Calculated properties

HSE predicts that In_Ga in tetragonal La3Ga4Cl (space group I4/mcm, no. 140) (1 in 16) has a density of states within about 0.4 eV of the Fermi level of 0.281 states/eV per atom.
r²SCAN predicts that monoclinic Ba3SrCu2As2O2 (space group Pm, no. 6) has a bulk modulus of 54 GPa.